* orthorhombic ZrRhP (Pnma): r2SCAN + SOC (remark: The undoped crystal's own electrons and holes change the coefficient by 10 μV/K or more up to 10²¹ per cm³ at 300 K, up to 10²¹ at 600 K and up to 10²¹ at 900 K, and the second set's often at heavier doping and lower temperature too. Those values, of which some even have their sign reversed, hang on the overlap, and on giving electrons and holes the same relaxation time. r2SCAN can close a real gap. HSE06 gives these bands no gap) ratio of c-axis electrical conductivity to relaxation time at 300 K without doping 19 ×10¹⁸ per Ω m s, ratio of c-axis electrical conductivity to relaxation time at 600 K without doping 27 ×10¹⁸ per Ω m s, ratio of c-axis electrical conductivity to relaxation time at 900 K without doping 34 ×10¹⁸ per Ω m s
* SrAuSi3 (I4mm): PBEsol + SOC total e–ph coupling constant 0.43, proportion of the total e-ph coupling strength λ carried by the three lowest-lying branches 24 %, superconducting critical temperature Tc 0.54 K, anisotropic superconducting transition temperature 0.69 K, McMillan superconducting critical temperature 0.68 K, Allen–Dynes Tc 0.69 K; vs experiment: superconducting temperature = 1.6 K (BaNiSn3 type, polycrystal, electrical resistivity)